formula; case; theory; remark; result
Si0.5Ge0.5(100)-(2×1), with one H on each dimer atom; "O atom (in CH3O; bonded to C, and to Si of the surface) of reacted HCHO (turned into CH3O (with H from the slab, on Si)), coverage 0.82 per nm²"; HSE06 ΔSCF on r2SCAN+rVV10 geometries; "not checked against measurements; one random arrangement of the alloy; other products may be lower"; O 1s XPS chemical shift referenced to the O atom bonded to C in the free HCHO molecule -3.09 eV
bare TiN(111), ending in Ti; "O atom (bonded to 3 Ti of the surface; one of 4 alike) of reacted RuO4 (split into Ru (on Ti) and 4 × O (on Ti)), adsorbed at a surface density of 1.08 × 10¹⁴ per cm²"; PBEsol ΔSCF on r2SCAN+rVV10 geometries; "not checked against measurements; other products may be lower"; BE(O 1s) + Φ(adsorbate-free surface) − BE(O 1s, O bonded to Ru in RuO4 gas) -4.45 eV
α-cristobalite SiO2 (101) with silanol number α_OH = 4.9 nm⁻² (single silanols); "O atom (in C5H7NiO2; bonded to C and Ni; one of 2 alike) of the adsorbed product of the step O-H* + Ni(acac)2 → O-Ni(acac)* + Hacac, adsorbed at a surface density of 0.61 × 10¹⁴ per cm²"; PBEsol ΔSCF on r2SCAN+rVV10 geometries; "not checked against measurements; the product may have lower forms"; core-level O 1s binding-energy shift (relative to O bonded to C and Ni in gaseous Ni(acac)2) 0.35 eV
amorphous In-Zn oxide (In:Zn = 5:1); O atom (neighbours In at 2.14 Å (which has 6 O), In at 2.15 Å (7 O), In at 2.19 Å (6 O), In at 2.26 Å (5 O)), defect-free, quenched sample 6; LAK ΔSCF on r2SCAN geometries; "not checked against measurements; a learned potential made the glass"; ΔE_B(O 1s) with respect to the pristine-film O average 0.00 eV
amorphous SiO2 on an amorphous InGaZnO4 substrate; "O atom (bonded to 2 Si at 1.63 Å with an angle of 131°; 4.9 Å from the defect's centre; 5.5 Å into the amorphous SiO2 from the other interface) at an O vacancy (charge 0; 3.0 Å into the amorphous SiO2 from the interface) in a stack"; r2SCAN ΔSCF on HSE06 geometries; "atoms' shifts narrowly missed their lab check; one small model of the interface"; O 1s binding energy shift with respect to the same atom without the defect -0.04 eV
hydroxylated (111)-oriented slab of bixbyite Y2O3 with 3.1 bridged OH groups per nm²; "O atom (in CHO2; bonded to C, and to 2 Y of the surface) of reacted HCOOH (split into CHO2 (on Y) and H (on O)), adsorbed at a surface density of 0.52 × 10¹⁴ per cm²"; PBEsol ΔSCF on r2SCAN+rVV10 geometries; "not checked against measurements; other products may be lower"; O 1s XPS chemical shift referenced to the O atom bonded to C in the free HCOOH molecule -2.82 eV
amorphous-Al2O3/β-Ga2O3(-201) stack; "O atom (bonded to 1 Al at 1.78 Å and 2 Ga at 1.85 to 2.02 Å; 1.9 Å from the defect's centre; 0.7 Å into the amorphous Al2O3 from the interface) at an O vacancy (charge +2; 0.8 Å into the β-Ga2O3 from the interface) in a stack"; HSE06 ΔSCF; "atoms' shifts narrowly missed their lab check; one small model of the interface; the glass has partly ordered; includes a wider rearrangement of the stack; includes this model's interface dipole"; shift in O 1s binding energy relative to the average O 1s line in pristine β-Ga2O3 1.35 eV
amorphous oxide with a metal composition of In:Ga:Zn = 2:3:1; O atom (neighbours Ga at 1.85 Å (which has 4 O), Zn at 2.11 Å (5 O), In at 2.13 Å (6 O), In at 2.24 Å (6 O)), defect-free, melt-quenched sample 3; LAK ΔSCF on r2SCAN geometries; "not checked against measurements; a learned potential made the glass"; ΔE_B(O 1s) with respect to the pristine-film O average -0.22 eV